* SrRuZnP (space group #129): PET-OMat-S (machine-learned potential) volume 23 Å³ per atom